Y2Te3 [C2/m]; r²SCAN+rVV10; volume per atom: 35 Å3/atom